* trigonal Te in P3221: PET-OMat-S+D3(BJ) (machine-learned potential) lowest optical phonon at the zone centre (negative if imaginary) 81.25 cm⁻¹